First-principles data

amorphous In-Ga oxide (In:Ga = 1:1), O atom (bonded to 3 In and 1 Ga; 2.77 Å from the defect) at interstitial H (charge -1; as a hydroxyl; nearest metals Ga at 2.4 Å, In at 2.7 Å, In at 2.8 Å, Ga at 3.0 Å and Ga at 3.1 Å)
functional: LAK on r²SCAN geometries
remark: such values missed their lab check; a learned potential made the glass; it may ionize in a larger cell; metals trap two of the electrons, and in HSE06 such forms are almost never as stable as charge +1
¹⁷O quadrupolar coupling constant C_Q: -1.44 MHz

GaSb (space group F-43m), Ga vacancy at the Sb core of the 90° Shockley partial, Burgers vector 1/6⟨112⟩, line along ⟨110⟩, glide plane (111), core structure: glide set, with the double-period reconstruction, one defect per 17.3 Å of line
functional: HSE06 on r²SCAN geometries
remark: not checked against measurements; an electronic state is unsure
thermodynamically stable defect charge state at the core, midgap Fermi level: -3 e
most stable charge state in the bulk with the Fermi level at mid-gap: -3 e
(0/-1) transition level above the bulk valence band maximum for the defect in bulk material: 0.11 eV
(-1/-2) transition level above the bulk valence band maximum for the defect in bulk material: 0.21 eV
(-2/-3) transition level above the bulk valence band maximum for the defect in bulk material: 0.38 eV

reaction Ru(C6H6)(chd)* → Ru(cyclo[CH2CHCHCHCHCH])(C6H6)* + H* on Ru(10-15) precovered with 5.9 O per nm², 1.69 nm² cell, chd: 1,3-cyclohexadiene
functional: rev-vdW-DF2
remark: this method missed its lab check on clean surfaces' barriers; the barrier may be far too high, as the path may not begin at the reactant's lowest pose; the layer rearranges into a higher form than its reference, and a lower one may exist; the search may have missed a lower arrangement of the layer; the barrier may be too low, as DFT didn't follow the whole path
E_TS − E(gas-phase reactant): -2.68 eV

monoclinic HfO2 (space group P2_1/c, #14), C–Sc defect pair (C(O)–Sc(Hf)), charge 0, spin 1/2, on the O site with 3 Hf at a mean 2.08 Å, about C1 symmetry, nucleus: C with 1 O at 1.39 Å, 2 Hf at 2.25 to 2.49 Å and 1 Sc at 2.29 Å, part of the defect and with the most spin
functional: PBEsol on HSE06 geometries
carbon-13 contact hyperfine coupling: 47.6 MHz
¹³C anisotropic hyperfine parameter b (A∥ = a + 2b): 53.7 MHz
site spin magnetisation (Voronoi-cell integration): 0.585 electrons

surface step NH2* + O* → NH* + OH* on the Mo/Si-terminated (110) surface of tetragonal MoSi2
functional: optB88-vdW//rev-vdW-DF2
remark: the same calculation in rev-vdW-DF2 missed its lab check
activation barrier from reactants adsorbed at infinite separation: 1.03 eV

regular O atom (as a self-trapping site) near the interface of amorphous HfO2 on amorphous InGaZn4O7, distance to interface 2 = 3.6 Å, in a-HfO2, Hf coordination number 3
functional: HISS
remark: one site in one model; shallow levels aren't counted
stable charge state at the a-InGaZn4O7 VBM: 2 e
q(E_F = E_CBM), a-InGaZn4O7: 0.00 e

gas-phase insertion pathway from NiCl2 + SiF2 to Ni(SiClF2)Cl
functional: ωB97M-V//ωB97X-D3(BJ)
remark: this method missed its lab check on activation energies; spin-contaminated
activation enthalpy ΔH‡ at 298 K for the singlet pathway from isolated reactants: 32.3 kJ/mol

polar orthorhombic (Pca21) Hf0.75Zr0.25O2 with Ti on 3.12% of the cation sites, fully relaxed at zero stress, one Hf23Zr8TiO64 special quasirandom structure, uniform switching path that exchanges the polar and spacer layers
functional: HSE06 on r²SCAN+rVV10 geometries
remark: another path to the same state is lower
theoretical band gap (at the transition state): 5.19 eV

bare AlN (11-20) surface, neutral Sc atom on Al's site, calculated in a cell of 1.07 square nanometers
functional: HSE06-D3(BJ)//r²SCAN+rVV10
remark: its k-points omit Γ, so the gap may be too wide
theoretical gap of the thin slab with its surface states (with Sc in the fifth atomic layer): 4.77 eV
highest occupied level of the slab (with Sc in the fifth atomic layer, relative to vacuum): -6.59 eV
lowest unoccupied level of the slab (with Sc in the fifth atomic layer, relative to vacuum): -1.82 eV

niobium silicide NbSi2 (space group P6_222, #180), Be diffusing by the vacancy mechanism, substitutional on the Si site, paired with V_Si
functional: r2SCAN meta-GGA
remark: not checked against measurements; activation energies built on it missed their lab check
in-plane migration barrier, (001) plane: 0.88 eV
E_m (3D), upper bound: 1.09 eV
peak energy of the highest impurity–vacancy exchange step, measured from the most strongly bound impurity–vacancy pair: 0.88 eV

MgAl2O4 spinel (space group Fd-3m, #227), substitutional Se impurity at the O site (Se(O))
functional: DD-RSH-CAM
remark: a further charge may be stable
upper limit of the stable charge-state range: 4 e
minimum stable charge state: 0.00 e

the third transition state in the aqueous cleavage of the Si-O bond of Si(CH3)2-O in the ring Si(CH3)2O(SiH2O) (a cluster model of a low-k organosilicate) by HF with H3O⁺, 3 further explicit waters, etchant at 1 mol/L, its parts already together, associative path; at this point: Si-O breaks
functional: ωB97M-V/SMD//B3LYP-D4
Si-O Wiberg bond order (bond to the leaving group): 0.35
charge of the central Si in Knizia's intrinsic atomic orbital scheme: 1.71 e
leaving-oxygen IAO charge: -0.84 e

the reaction CF3CO* → CF2CO* + F* on Rh(100)
functional: rev-vdW-DF2
C–F distance in the transition state, breaking bond: 1.99 angstrom
abs(ν_imag) at the TS, rigid slab: 321 cm-1
net adsorbate charge at the transition state from Bader analysis: -0.94 e
change in forward activation energy on including zero-point energy: -0.05 eV

LiF(100), ligand transfer F* + SiCl3(CH3) → Cl* + SiFCl2(CH3), which hands Cl to a top Li atom (originally bonded to 5 F), 1.18 nm² cell
functional: HSE06-D3(BJ)//r²SCAN+rVV10
remark: r2SCAN+rVV10 missed its lab check on barriers; a lower path may exist; the product has a lower form
overall activation barrier including product desorption (maximum energy increase from any state to a subsequent one): 1.99 eV

a single Ge adatom on bare TiC(100)
functional: RPBE
remark: not checked against measurements
adsorption energy relative to the free atom (negative = bound): -2.762 eV

4H-SiC (space group P63mc), Al on Si's site next to B on Si's site, in its lowest form at each charge
functional: HSE06 hybrid DFT
remark: the pair may not be bound; not checked against measurements
V_rel (q = -2, E_F = VBM): -2.2 Å^3
relaxation volume at charge -2, Fermi level at the bottom of the conduction band: -3.0 Å^3
gradient of formation energy against tensile biaxial strain, (001) plane, charge -2, p-type limit (E_F at VBM): 122 meV/%
minimum ∂E_form/∂ε over orientations, uniaxial tension along [100] with lateral relaxation, charge state -2, Fermi level at E_v: 44 meV/%
max. dE_f/dε over orientations (uniaxial stress ∥ [100], tensile ε > 0, q = -2, E_F = E_VBM): 53 meV/%

diamond-cubic Ge (space group Fd-3m, #227), vanadium at an interstitial site, at the measured lattice, charge +1, spin 2, about Td symmetry, nucleus: Ge with 4 Ge at 2.45 to 2.51 Å and 1 V at 2.85 Å, 2.85 Å from the atom with the most spin, mean of 6 alike
functional: PBEsol on HSE06 geometries
remark: not a gapped ground state in this method
site spin magnetisation (Voronoi-cell integration): 0.068 electrons

amorphous indium gallium oxide with an atomic In:Ga ratio of 1:2, Ga atom (with a share of the trapped electrons; neighbours O at 1.84, 1.90 and 1.93 Å; nearest metal Ga at 2.62 Å; 1.62 Å from the defect) at an O vacancy with one H 2.3 Å away (charge -1; as H on metal; the missing O was bonded to 1 In and 3 Ga; the metals nearest to the vacant site are Ga at 1.6 Å, Ga at 1.7 Å, Ga at 2.3 Å, In at 2.7 Å and Ga at 3.3 Å)
functional: r2SCAN meta-GGA
remark: a learned potential made the glass; metals trap two of the electrons, and in HSE06 such forms are almost never as stable as charge +1
Δn_s in the atomic sphere relative to the same atom without the defect: 0.06

substitutional B_Si at the coincidence-site interface of C54-structure TiSi2(001) with bcc-Ta(110), substituting on the most compressed Si site, one solute atom per 1.18 nm², matched at 6:15 surface cells, rotated by 10.7°, Ta strained by 1.6% and 0.2%, with a the shortest axis and c the longest
functional: r2SCAN meta-GGA
remark: not checked against measurements; an idealized interface, with no sites tried inside the Ta; may depend strongly on the coverage
segregation energy E_seg (zero: solute substituting in bulk TiSi2, negative: bound): -1.73 eV

Be-Ti codoped zincblende AlN with 4.17% and 4.17% of the cations replaced, respectively, fully relaxed, single Al44Be2Ti2N48 SQS
functional: DFT (PBEsol)
remark: not checked against measurements
energy relative to the wurtzite phase: 53.5 meV per formula unit

gas-phase protolysis MoH(NH2)Cp2 + NH3 → Mo(NH2)2Cp2 + H2
functional: transition-state theory with Eckart tunneling on ωB97M-V//ωB97X-D3(BJ)
remark: this method missed its lab check on rates
log10 of the fraction of collisions leading to reaction at 100 °C (high-pressure limit): -30.3
log10 of the fraction of collisions leading to reaction at 200 °C (high-pressure limit): -24.9
log10 of the fraction of collisions leading to reaction at 300 °C (high-pressure limit): -21.3
log10 of the fraction of collisions leading to reaction at 400 °C (high-pressure limit): -18.7

Ga_As point defect close to the Al2O3/GaAs(001) interface, As-terminated on the GaAs side, 3.4 Å into the GaAs from interface 2, the lower As-terminated (001) face of GaAs against Al2O3, at a site bonded to 4 Ga
functional: HSE06 hybrid DFT
remark: one site in one model; shallow levels aren't counted
charge state with minimum formation energy at the GaAs VBM: 0.00 e
equilibrium charge state with E_F at the conduction band edge of GaAs: -2 e

[Hg(C3H4N2)(H2O)5]²⁺ + C3H4N2 = [Hg(C3H4N2)2(H2O)2]²⁺ + 3 H2O (aqueous), ligand, in any protonation state: pyrazole
functional: ωB97M-V/SMD//B3LYP-D4 with no outer waters
remark: this method missed its lab check; the method's mean absolute error on like measurements is 9.3 log units
log10 of the complex formation constant at 25 °C: 7.7
standard Gibbs free energy of reaction at 25 °C: -44.2 kJ/mol

gallium aluminum arsenide Ga7AlAs8 (space group F-43m, #216), substitutional Cd impurity at the Al site (Cd(Al)), chemically ordered alloy, elemental reservoirs (Δμ_i = 0 for all species)
functional: HSE06 hybrid DFT
remark: not checked against measurements
energy of defect formation with the Fermi level at the gap centre: 1.34 eV
energetically most favorable charge state, Fermi level halfway between VBM and CBM: -1 e
defect formation energy at the valence band maximum (q = 0): 1.96 eV
defect formation energy at the valence band maximum (q = -1): 2.09 eV